Simulation summary

Crystal, Space group, System, Theory, Remark, Result
"aqueous cleavage of the In-O bond of In(OH)2(H2O)-OSn(OH)3 (a cluster model of an oxide of In, Ga, Zn or Sn, such as IGZO or ITO) by H2O2 (keeping its O-O bond)", -, "3 additional explicit waters, etchant concentration 1 mol/L, via initial coordination of the entering group to the metal", PBE0-D3(BJ)/SMD//B3LYP-D4, "this method missed its lab check; includes the metal's uptake of water; the metal may hold too few waters; forms with a further bridge, which can be much lower, were left out", "relative free energy of the product complex (PC) at 25 °C, with the sum of the isolated reactants set to zero -42.3 kJ/mol"
cubic calcium fluoride, -, "Ti incorporated on the Ca sublattice, each chemical potential set to the energy per atom of the pure element", DFT-HSE06, a hybrid suits this metal reservoir poorly; not checked against measurements, "defect formation enthalpy with the Fermi energy at midgap 1.32 eV; most stable charge state with the Fermi level at midgap 1 e; E_f(q = +2, EF = E_VBM) -7.18 eV; E_f(q = +1, EF = E_VBM) -3.40 eV; E_f(q = 0, EF = E_VBM) 2.55 eV; E_f(q = -2, EF = E_VBM) 21.22 eV"
bare Al(111) slab, -, "surface Al atom (bonded to 6 Al, and to N of the adsorbate; 0.3 Å above the adsorbate-free surface's top heavy atom) beside the adsorbed product of the step SiMe3* → SiMe2* + Me* (earlier: SiMe3(NMe2) dissociates at its bond to NMe2), surface coverage 0.91 nm⁻²", PBEsol ΔSCF on r²SCAN+rVV10 geometries, "its lab check passed, but had no case like this; the product may have lower forms", binding energy Eb of the aluminum 2p3/2 level with respect to the Fermi energy after calibration to one experimental line 72.98 eV; Al 2p3/2 core-level shift with respect to the substrate line 0.34 eV
"amorphous HfO2 with 6.7 OH per nm², carrying the product of O-H* + RuO4 → O-RuO3(OH)*", -, "H2 adsorbed, 1.19 nm² surface unit cell", r²SCAN+rVV10, one patch of a glass that a learned potential made, "adsorption-induced change in cell dipole moment, positive with the positive end outward 0.01 e Å; zero-point energy (ZPE) contribution to the adsorption energy 0.05 eV; ΔS_ads^harm at 250 °C, 1 bar -70 J/(mol K)"
oxygen interstitial in the subsurface region of Ru(0001), -, "oxygen overlayer of 5.2 atoms/nm² (3 per cell), most loosely bound atom at its most stable interstitial site 2.15–4.3 Å deep, others left adsorbed", RPBE on rescaled rev-vdW-DF2 geometries, the same calculation in rev-vdW-DF2 missed its lab check on pure metals, energy with respect to surface-adsorbed O 3.81 eV
"cleavage of the Si–O bond in Si(CH3)(OH)2-OH, a molecular model of low-k organosilicate glass, by aqueous H3PO4", -, "associative attack at 1 molar etchant, with 3 more water molecules included explicitly", B3LYP-D4/C-PCM, this method missed its lab check, free energy difference at 25 °C between the two points that fix the ωB97M-V barrier (upper minus lower) 76.5 kJ/mol
fluorinated (111) facet of bixbyite In2O3 carrying 3.4 F per square nanometre, -, "reaction In* + 3 F* + Hacac(g) → In vacancy + InF2(acac)(g) + HF(g) at a top In atom (originally bonded to 3 O and 3 F), surface unit cell of 1.78 nm²", r²SCAN+rVV10, this method missed its lab check on which materials etch, ΔE_overall per atom removed 5.70 eV
W(110) (clean surface), -, "reaction [CH3O3S]* + MoCl5 → Cl* + [CH3O3S]MoCl4* at a full inhibitor layer of methanesulfonic acid (bound by MeSO3H → CH3SO3* + ½ H2; 6.1 per nm²), 1.48 nm² supercell, gas pressure 10 Pa", transition-state theory on optB88-vdW//r²SCAN+rVV10, "not checked against measurements; each molecule is taken to wait as the bound ion; from a constrained structure, not a true saddle; the adsorbed precursor is ionized, so this holds only at about one per cell; with estimated vibrations", "Ea(from adsorbed state, 400 °C) in the Arrhenius rate law 4.60 eV; log10 of the rate constant from the adsorbed state in s⁻¹ at 400 °C -23.1"
a-SiO2 (4.1 OH/nm²), -, "MoO2Cl2 adsorbed on a full inhibitor layer of HCOOH (bound by HCOOH + OH* → CHO2* + H2O; 4.1 per nm²), 1.45 nm² surface unit cell", transition-state theory on HSE06-D3(BJ)//r²SCAN+rVV10, not checked against measurements; one patch of a glass that a learned potential made; the slab has a lower form; with estimated vibrations, "Arrhenius activation energy Ea,des for desorption of the intact molecule, T = 400 °C 0.85 eV; 250 °C rate constant for desorption as the intact molecule, as log10(k/s⁻¹) 8.2; 400 °C rate constant for desorption as the intact molecule, as log10(k/s⁻¹) 10.1; 550 °C rate constant for desorption as the intact molecule, as log10(k/s⁻¹) 11.2"
formation of [Fe(H2PO2)(H2O)5]²⁺ from [Fe(H2O)6]³⁺ and H2PO2⁻ in aqueous solution with release of H2O, -, "ligand, in any protonation state: hypophosphite", PBE0-D3(BJ)/SMD//B3LYP-D4 with 12 explicit outer waters, the same calculation in ωB97M-V/SMD missed its lab check; the method's mean absolute error on like measurements is 2.2 log units, binding constant expressed as log10 K at 25 °C 3.7
the reaction HfNBr2* → HfNBr* + Br* on Hf/N-terminated HfN(100), -, -, rev-vdW-DF2, this method puts whole depositions too far uphill; the program warned about an electronic state, reaction energy at infinite separation of the adsorbed species 0.44 eV
a-Si3N4 with 4.3 NH2/nm² and 4.3 NH/nm², -, "reaction CF3C2H4SH → C3H4F3S* + H* (by S-H scission, opening one of the surface's Si-N bonds), 1.16 nm² supercell, gas pressure 10 Pa", transition-state theory on r²SCAN+rVV10, "this method missed its lab check on sticking probabilities; its edge-sharing tetrahedra may be unusually reactive; one patch of a glass that a learned potential made; the product can fall back, so it assumes a further step that takes 1 s; the slab has a lower form; with estimated vibrations", "common logarithm of the net per-site reaction rate in s⁻¹ at 150 °C, competition from other reactions ignored -9.0; common logarithm of the net per-site reaction rate in s⁻¹ at 250 °C, competition from other reactions ignored -10.1; common logarithm of the net per-site reaction rate in s⁻¹ at 350 °C, competition from other reactions ignored -10.9; common logarithm of the net per-site reaction rate in s⁻¹ at 450 °C, competition from other reactions ignored -11.4"
the reaction cyclo[CH(O)CHCHCHCHCH]* + O* → cyclo[CCHCH(O)CHCHCH]* + OH* on Ir(211), -, -, rev-vdW-DF2, this method missed its lab check, activation barrier from reactants adsorbed at infinite separation 1.49 eV
the reaction Si2Cl6* → SiCl2SiCl3* + Cl* on Ni/Si-terminated NiSi(111) precovered with 2.6 Si per nm², -, 1.16 nm² cell, rev-vdW-DF2, not checked against measurements, reaction energy at infinite separation of the adsorbed species -0.93 eV
aqueous [Mo(OH)2(H2O)4]⁺, -, "octahedral, quartet", ωB97M-V/SMD//B3LYP-D4 with 12 explicit outer waters, -, ⟨Σq_IAO⟩ of the outer waters 0.23 e
titanium silicocarbide (Ti3SiC2), P6_3/mmc, interstitial Ru atom, optB86b-vdW on r²SCAN geometries, not checked against measurements, Ru defect formation energy (reference: elemental bulk Ru) 0.88 eV
amorphous InGaZnO4, -, "O atom (bonded to 1 In and 3 Zn; 3.50 Å from the defect) at interstitial H (charge +1; as a hydroxyl; nearest metals Zn at 2.4 Å, Zn at 2.5 Å, Zn at 2.5 Å, In at 2.7 Å and Ga at 2.9 Å)", HSE06 on r²SCAN geometries, such values missed their lab check; a learned potential made the glass, oxygen-17 quadrupolar coupling C_Q -2.37 MHz
α-aluminum oxide, R-3c, "oxygen divacancy, charge -2, atom: Al with 3 O at 1.92 to 2.16 Å and 1 Al at 2.40 Å, 1.3 Å from the defect", HSE06 ΔSCF on r²SCAN geometries, "such values missed their lab check, which had only other elements", ΔEB(Al 2p) relative to the perfect crystal -3.19 eV
dissociation of adsorbed SiF into adsorbed F and Si atoms on the Si-terminated (111) surface of C54-TiSi2, -, -, rev-vdW-DF2, not checked against measurements; the surface itself rearranges, reaction energy at infinite separation of the adsorbed species 0.11 eV
the reaction Ru(cyclo[C(CHCH3)CHCHCHCH])* → Ru* + cyclo[C(CHCH3)CHCHCHCH]* on Al-terminated RuAl(100) precovered with 7.4 Al per nm², -, 1.07 nm² cell, rev-vdW-DF2, "this method missed its lab check on clean surfaces' barriers; a lower path, on which other bonds change too, may exist; only an estimate, as no saddle converged; the clean surface's value is doubtful", "TS energy shift, covered minus clean surface, gas-referenced -0.26 eV"
Si(110) with H termination away from the reaction site, -, "reaction Si3H8(g) → SiH(SiH3)2* + H* (dissociative adsorption) at two top atoms that surface each other across a trough (bare Si and bare Si), surface cell area 1.25 nm²", RPBE//r²SCAN+rVV10, not checked against measurements, "precursor-state adsorption energy before reaction (negative = bound) 0.40 eV; reaction energy ΔE, separated reactants → product -1.70 eV"
"2L HfS2 (antiparallel, AbC CbA)", -, "sites labeled bottom to top, uppercase for anions and lowercase for cations", r²SCAN+rVV10, not checked against measurements, E − E(AbC AcB) 61.58 meV per unit cell; van der Waals gap (distance between facing atomic planes) 3.591 Å
"single Zn atom on free-standing ML h-BN with an N-rich 5-7 tilt grain boundary (N-N bonds, misorientation 21.8°)", -, activated state for permeation through the membrane, r²SCAN+rVV10, -, z coordinate relative to the sheet's mid-plane -1.03 Å; Bader charge of Zn 1.15 e; Hirshfeld spin moment of Zn 0.00 μB; total magnetic moment 0 μB; shortest Zn-N distance 1.84 Å; shortest Zn-B distance 2.16 Å
"amorphous MoO3 with 4.1 OH per nm² (a model of molybdenum's native oxide), carrying the product of O-H* + MoO2Cl2 → O-MoO2Cl* + HCl", -, "reaction MoO2Cl* + H2 → MoHOCl(OH)*, 1.46 nm² supercell, gas pressure 10 Pa", transition-state theory on rev-vdW-DF2//r²SCAN+rVV10, not checked against measurements; one patch of a glass that a learned potential made; the precursor's own reaction is doubtful, log10 of the rate constant from the adsorbed state in s⁻¹ at 250 °C -4.9